Calculated properties

face-centered cubic Au(111) deposited on bixbyite Lu2O3(100), lattice match 3 / r²SCAN+rVV10 (remark: this method failed a lab check: work of separation) / W_sep: 1.15 J m⁻²
orthorhombic MgTe2O5(110)/tetragonal CuInSe2(101) heterojunction / r²SCAN+rVV10 with HSE06 band edges / valence band offset of MgTe2O5 with respect to CuInSe2: -1.25 eV / conduction band offset of MgTe2O5 with respect to CuInSe2: 1.28 eV
Im-3m W(110) on Ibam Ba2ZnAs2(010) / r²SCAN+rVV10 with HSE06 band edges (remark: this method failed a lab check: a barrier's change between two metals on one substrate) / φBn: 0.0774 eV / φBp: 1.04 eV
Cmce Bi2TeO6(010) on C2/c BiVO4(010) / r²SCAN+rVV10 with HSE06 band edges / valence band offset of Bi2TeO6 with respect to BiVO4: -0.556 eV / conduction band offset of Bi2TeO6 with respect to BiVO4: -0.729 eV
Hf5 N6 Sc1 in #12 / DFT (r2SCAN) / net magnetization: 0.00 μB per atom
cubic InSb(110) deposited on grossite CaAl4O7(11-1) / r²SCAN+rVV10 / minimum atom–atom distance between film and substrate: 2.08 angstrom
ferroelectric orthorhombic HfO2(110) deposited on orthorhombic BaMgF4(010) / r²SCAN+rVV10 / W_sep: 1.11 J m⁻² / minimum atom–atom distance between film and substrate: 2.16 angstrom / interface dipole: 0.526 eV
Os(10-10)–single-layer WS2 interface / r²SCAN+rVV10 / energy per unit area to separate the interface into unrelaxed slabs: 1.64 J m⁻² / interfacial spacing: 2.28 angstrom / WF of the contact: 5.20 eV / vacuum-level shift ΔE_vac upon sheet adsorption: -0.525 eV
Cmce BaB2Se6(001) on Fm-3m Na2Se(110) / r²SCAN+rVV10 with HSE06 band edges / valence band offset of BaB2Se6 with respect to Na2Se: 0.0230 eV / conduction band offset of BaB2Se6 with respect to Na2Se: -0.334 eV
face-centered cubic Au(111) deposited on rhombohedral Y6WO12(10-11) / r²SCAN+rVV10 / minimum atom–atom distance between film and substrate: 2.25 angstrom / interface dipole: 1.16 eV
face-centered cubic Al(100) deposited on tetragonal CoGa3(001), lattice match 2 / r²SCAN+rVV10 / W_sep: 2.70 J m⁻² / minimum atom–atom distance between film and substrate: 2.35 angstrom / work function of Al minus that of CoGa3: -0.448 eV
Ba1 O3 Pd1 in #221 / DFT (r2SCAN) / crystallographic density Dx: 7.25 g/cm³ / E_hull (compound itself excluded from the hull): 183 meV/atom / cohesive energy: 4.40 eV atom⁻¹ / DOS at the Fermi level: 0.89 per eV per atom